DFT results

When Al1 Pd1 Tm1 in Pnma is calculated with isotropic Eliashberg theory in r²SCAN, the r2SCAN-based isotropic Migdal–Eliashberg critical temperature corrected for spin-orbit interaction where applicable is 0.0 K.
When the (100) surface of MgAl2Te4 in I-4 is calculated with r²SCAN+rVV10, the γ_surf is 0.57 J/m2.
We ran r²SCAN+U, with HSE06's ε∞ on Li4Ni3Sn(PO4)4 in Pm and found that its highest Γ-point phonon frequency including LO–TO splitting is 1170 cm⁻¹ and its Δn(0) is 0.821.
When Hf2Si (dihafnium silicide) in I4/mcm is calculated with DFT-PBEsol, the calculated density is 11.73 g cm⁻³, the decomposition energy ΔEd (compound minus competing phases) is -67 meV per atom and the electronic density of states at the Fermi level N(EF) is 0.43 per eV per atom. Experiment gives Hf2Si (I4/mcm) a density of 11.49 g/cm³ (Al2Cu type).
We ran DFT (r2SCAN) on Cu3 Ga1 In2 Se6 in C2 and found that its calculated band gap Eg is 0.20 eV.
We ran r²SCANh on ordered PtSe0.5S0.5 in P-4m2 and found that its calculated Eg (direct) is 1.29 eV and its calculated density is 10.40 g cm⁻³.
We ran r²SCAN+rVV10 on Ga1 Sn1 Ti4 in P-6m2 and found that its formation enthalpy is -0.42 eV atom⁻¹.
When O1 Sn3 Ti5 in P63/mcm is calculated with anisotropic Eliashberg theory in r²SCAN, the anisotropic Migdal–Eliashberg critical temperature Tc calculated with r²SCAN is 0.4 K.
When Sr2Ni(SeO3)3 in P-1 is calculated with Boltzmann equation in r²SCAN+U (remark: without scattering by spins), the κ_lat anisotropy (most conductive over least conductive direction) at T = 300 K calculated with r2SCAN+U is 1.27, the smallest eigenvalue of the κ_lat tensor (r2SCAN+U, T = 300 K) is 1.10 W/m·K and the directionally averaged κL at 300 K (BTE, r2SCAN+U) is 1.23 W/m·K.
When Ca4 Ge4 O20 Ti3 Zr1 in P-1 is calculated with DFT (r2SCAN), the lattice contribution to the thermal conductivity along a at 300 K (Boltzmann transport, r2SCAN functional) is 2.56 W/m·K, the b-axis lattice thermal conductivity at 300 K from the Boltzmann transport equation with r2SCAN is 3.16 W/m·K, the lattice thermal conductivity along the c axis at 300 K (BTE, r2SCAN) is 2.74 W/m·K, the mean free path above which phonons carry half of the heat at 300 K (Boltzmann transport, r²SCAN) is 13.2 nm, the isotopically pure average lattice thermal conductivity at 300 K (r2SCAN, BTE) is 2.79 W/m·K and the relative weight of four-phonon processes in the scattering of heat-conducting phonons at 300 K (r2SCAN Boltzmann transport) is 13.1 %.
When a (10-10)-oriented surface of K1 Na2 in P63/mmc is calculated with DFT (r2SCAN), the WF is 2.39 eV.
We ran DFT (r2SCAN) on I4 Sr1 in C2/m and found that its compression modulus is 8 GPa.
When Al1 Gd3 S6 in Cmc21 is calculated with r²SCAN, for one domain at 0 K, the absolute value of the piezoelectric charge constant d33 along the c axis is 0.9 pC/N.
We ran DFT (r2SCAN) on Cd2 Co3 O8 in C2/m and found that its calculated density is 6.28 g cm⁻³, its decomposition energy ΔEd (compound minus competing phases) is -23 meV per atom and its energy of cohesion is 4.19 eV atom⁻¹.
We ran hybrid DFT (HSE06) on VO2(M1) in P21/c and found that its calculated Eg (direct) is 1.54 eV.
When a (210)-oriented surface of Fe3 Zr1 in Pm-3m is calculated with DFT (r2SCAN), the WF is 3.75 eV.